polar orthorhombic (Pca21) ZrO2 with Sc on 3.12% of the cation sites and Cl on 1.56% of the anion sites, stress-free, one quasi-random Zr31ScO63Cl cell by DFT (LDA) => mean static dielectric constant at fixed strain 24.7, ε11^S (static, a = long axis) 21.5, κ along b (static, fixed strain) 26.6, εc at fixed strain (static, polar axis) 25.9
amorphous InGaZnO4 with a low mass density of 5.24 g cm⁻³, O atom (neighbours Ga at 1.78 Å (which has 4 O), Zn at 1.97 Å (4 O), Zn at 1.97 Å (3 O); 2.96 Å from the defect) at an O vacancy holding two H (charge 0; as two H on metals; the missing O was bonded to 2 Ga and 1 Zn; nearest metals Zn at 1.7 Å, Ga at 2.0 Å, Ga at 2.7 Å, Zn at 2.8 Å and Zn at 3.5 Å) by HSE06 ΔSCF on r2SCAN geometries (remark: not checked against measurements; a learned potential made the glass; includes a lasting rearrangement of the glass) => EB(O 1s) − ⟨EB(O 1s, defect-free film)⟩ 0.23 eV
a free-standing (110) film of 6 cation layers cut from tetragonal (P42/nmc) Hf0.5Zr0.5O2, indexed on a 3.6 × 3.6 × 5.2 Å cell, Hf and Zr in alternate planes, at -1.5% biaxial strain, bare by LDA on r2SCAN+rVV10 geometries (remark: not checked against measurements; it may have no barrier to the lower form; only metastable) => surface energy per unit area (mean of both faces, relative to the equally strained crystal) 2.1 J/m2, energy with respect to strain-free monoclinic bulk (P21/c) 633.5 meV per cation, absolute vacuum-level difference between the two surfaces 0.01 eV
oxygen vacancy near the a-Al2O3/a-InGaZnO4 interface, 2.4 Å into the amorphous InGaZnO4 from interface 1, total charge 0, reaction: the O vacancy + H2 → 2 H on its cations by HISS (remark: one path at one site in one model; the reactants have a lower arrangement; not checked against measurements) => EIS relative to neutral site + H2(g) 1.04 eV